DFT results

| crystal | theory | remark | 0 K thermochemical limit for the reaction [eV] |
|---|---|---|---|
| the gas-phase ion-pair formation e⁻ + InMeCl → InMe⁺ + Cl⁻ + e⁻ | B2GP-PLYP-D3(BJ)//ωB97X-D3(BJ) | not checked against measurements | 6.52 |